Compound  Symmetry  Theory  Result
Ca3GaN3 (calcium gallium nitride)  P63/m, hexagonal  r²SCAN  rms vibrational amplitude of calcium along a single axis at T = 298 K 0.079 Å; rms vibrational amplitude of gallium along a single axis at T = 298 K 0.071 Å; rms vibrational amplitude of nitrogen along a single axis at T = 298 K 0.081 Å
SrK2P4O12  I-4, tetragonal  r²SCAN  mean phonon frequency ⟨ω⟩ for K atoms 111 cm⁻¹; mean phonon frequency ⟨ω⟩ for Sr atoms 142 cm⁻¹; mean phonon frequency ⟨ω⟩ for P atoms 633 cm⁻¹; mean phonon frequency ⟨ω⟩ for O atoms 518 cm⁻¹